DFT results

Formula & Symmetry & Case & Functional & Remark & Result \\
\hline
Ba$_{7}$Sr$_{8}$Mg(O$_{2}$)$_{16}$ & P1 & - & r²SCAN0 & - & E$_{form}$ -2.0 eV atom⁻¹ \\
Nb3Al2 & P4/mbm & - & RPBE & - & RPBE-calculated oxygen adsorption energy ΔE_O* -2.446 eV \\
FeAlTiO$_{5}$(110) & Cmc2$_{1}$ & - & r²SCAN+U & with the H2O split & E$_{ads}$(H$_{2}$O) on a metal or metalloid ion -1.28 eV; cation-site adsorption energy of CO relative to that of H$_{2}$O 0.77 eV \\
InGeTe$_{2}$ & R$\bar{3}$m & - & r²SCAN+rVV10 & - & calculated band gap 0.0 eV \\
Chevrel-phase HgMo$_{6}$Se$_{8}$ & - & - & HSE06 & - & calculated direct band gap 0.23 eV \\
Ca3La4O9 & Cc & - & r2SCAN & - & calculated band gap 4.4 eV \\
Mn$_{5}$Al(131) & Cmmm & slab: large & RPBE & relaxed again to a volume 8% smaller than its try's & RPBE-calculated carbon adsorption energy ΔE_C* 1.64 eV; RPBE-calculated oxygen adsorption energy ΔE_O* -1.17 eV; RPBE adsorption energy of C relative to that of O 2.81 eV \\
Ag16Mg7SnGe8O32 & I-4 & - & r2SCAN & - & E$_{form}$ -1.4 eV atom⁻¹ \\
Hf2CuAl3 & R-3m & - & r2SCAN & - & specific surface energy of the easiest face in its most favourable termination 1.54 J m⁻²; work function of the most stable termination of the lowest-energy surface 4.37 eV \\
BiMnO(AsO$_{4}$) & P$\bar{1}$ & (100) slab & r²SCAN+U & - & ionization energy 4.8 eV \\
Mg$_{2}$CrN$_{3}$ & Cmc2$_{1}$ & - & r2SCAN & the magnetic order is undecided & maximum atomic magnetic moment μ$_{max}$ 0.90 Bohr magnetons; μ$_{0M}$ 0.17 T; E(lowest non-FM order) − E(FM) 4 meV per magnetic atom \\
VFe$_{2}$Be(100) & Fm$\bar{3}$m & - & r2SCAN & - & surface energy σ 2.3 J m⁻² \\